DFT results

Formula & Symmetry & System & Method & Result \\
\hline
TiAl3N4 (titanium aluminum nitride) & Pm-3m, no. 221 & - & r2SCAN meta-GGA & density ρ 4.428 g/cm^3; mean nearest-neighbour distance 2.054 angstrom; cell length a 4.108 angstrom; mean distance between the titanium site and the 6 closest atoms 2.054 angstrom \\
Pd-Fe compound Pd3Fe7 & C2/m, no. 12 & ferromagnetic configuration & r2SCAN meta-GGA & total magnetic moment per atom 2.18 μ_B/atom \\